Σ11(113) boundary in Co with one N interstitial (site 1) per 2-fold supercell
functional: r2SCAN (VASP)
per-defect segregation energy: -0.577 eV
grain boundary energy: 0.111 J m⁻²

O₂ on Cu(1 ML)/Re(0001) with 1/2 ML O*
functional: PET-MAD (a learned potential)
O₂ dissociation barrier: 0.00 eV
dissociative ΔE_ads of O₂: -1.89 eV

oxygen on the (110) face of niobium after a 300-langmuir dose of O₂ at 600 K
functional: PET-MAD (a learned potential)
differential O adsorption energy at the final coverage: -4.93 eV
average adsorption energy E_ads per oxygen adatom: -5.46 eV

the insertion of AlCl into H3CH2Si-OH
functional: CCSD(T) (PySCF, basis: jun-cc-pV(T+d)Z)
dissociation energy of the complex back to reactants: 31.15 kJ mol⁻¹
ΔE‡ for insertion: 56.34 kJ mol⁻¹
ΔE_rxn: -103.44 kJ mol⁻¹